Simulation summary

We ran r2SCAN on Sr2NbN3 [C2/c] (+2% biaxial strain in the (001) plane) and found that its strain energy per atom is 5.922 meV per atom and its average in-plane stress (tensile positive) is 2.740 GPa.